Simulation summary

[LAK on r2SCAN geometries] InGaZnO₄ (amorphous, low density, 5.24 g/cm³), O atom (bonded to 3 In; 3.78 Å from the defect) at interstitial H (charge -1; as H on metal; nearest metals Ga at 1.6 Å, In at 2.7 Å, Ga at 2.7 Å, Ga at 2.9 Å and Zn at 2.9 Å) (remark: such values missed their lab check; a learned potential made the glass; usually not the lowest form at this charge): nuclear quadrupole coupling constant C_Q of ¹⁷O = 4.82 MHz